Simulation summary

Crystal & Space group & Case & Method & Remark & Density of states within about 0.2 eV of the Fermi level [states/eV per atom] \\
\hline
VPbS$_2$ & No. 194 & (11-20) plane strained biaxially by -3% & DFT (PBEsol) & doubtful & 0.285 \\
NbOTe & No. 65 & - & r2SCAN meta-GGA & - & 0.644 \\